Mg3As2I12(10-11) slab in P622, No. 177; r²SCAN; surface energy 0.05 J/m²
CoNi2Si6(111) slab in Cmcm, No. 63, no spin; GGA-PBEsol; surface energy 1.66 J/m²